DFT results

NaHS (space group R3m, No. 160), (11-20) facet, 19.9 Å film
functional: PBEsol
ionisation energy: 5.44 eV

Pb4SnSSe4 (space group I4/m, No. 87)
functional: PBEsol
volume: 27.4 Å³ per atom

Zr2CoNiSb2 (space group I-42d)
functional: MACE-MPA-0 (machine-learned potential)
volume: 18.8 Å³ per atom

CuFeSb, (11-20) surface slab, about 8 Å thick
functional: PBEsol
cell parameter a: 7.023 Å
unit cell dimension b: 7.033 Å
mean nearest-neighbor separation: 2.468 Å
distance between the outermost atomic planes: 6.485 Å